Computed values

Task: estimate the r²SCAN+rVV10, against HSE06's band edges result for the point defect Clᵢ in ordered ZnSnSb₀.₅P₁.₅ [C2].
Answer: EC − ED 0.42 eV, EA − EV 1.04 eV and energy separation between the deepest defect level and the nearest band edge 0.42 eV

Q: What does r²SCAN, against HSE06's band edges give for Sn on As's site in BeSnAsP [Cc]?
A: The EC − ED is 1.27 eV, the EA − EV is 0.57 eV and the energy separation between the deepest defect level and the nearest band edge is 0.57 eV.

Task: estimate the r²SCAN, against HSE06's band edges result for the point defect Niᵢ in B₄C (tetraboron carbide) [Cm].
Answer: EC − ED 2.70 eV, EA − EV 3.75 eV and energy separation between the deepest defect level and the nearest band edge 1.10 eV

Q: What does r²SCAN, against HSE06's band edges give for interstitial Li in Bi3InO6 [R-3]?
A: The EC − ED is 0.52 eV, the EA − EV is 2.91 eV and the energy separation between the deepest defect level and the nearest band edge is 0.52 eV.

Q: What does a hydrogen-like model (on r²SCAN's band mass) give for the point defect Hᵢ in ordered In₁.₅Al₀.₅O₃ [R3̄] (remark: a hydrogen-like estimate)?
A: The EC − ED is 0.03 eV and the energy separation between the deepest defect level and the nearest band edge is 0.03 eV.

Q: What does r²SCAN, against HSE06's band edges give for interstitial Cl in Sc2Mo3O12 [Pbcn]?
A: The EC − ED is 3.03 eV, the energy separation between the deepest defect level and the nearest band edge is 2.34 eV and the EA − EV is 2.34 eV.

Task: estimate the r²SCAN, against HSE06's band edges result for the point defect Mgᵢ in ZnCN₂ (zinc carbodiimide) [I4̄2d].
Answer: EC − ED 1.66 eV and energy separation between the deepest defect level and the nearest band edge 1.66 eV

Q: What does r²SCAN, against HSE06's band edges give for the point defect Cr_{Bi} in α-dibismuth trimolybdenum dodecaoxide?
A: The EC − ED is 2.32 eV, the EA − EV is 2.88 eV and the energy separation between the deepest defect level and the nearest band edge is 1.36 eV.